Simulation summary

Crystal	Space group	System	Functional	Phonon thermal conductivity in the a direction inside one 100 nm grain [W/mK]	κ$_{L}$ ∥ b (within one 100 nm grain) [W/mK]	c-axis κ$_{ph}$ within one 100 nm crystallite [W/mK]
BaB$_{5}$O$_{7}$F$_{3}$	#36	temp. 300 K	DFT-r2SCAN	1.2	0.52	1.5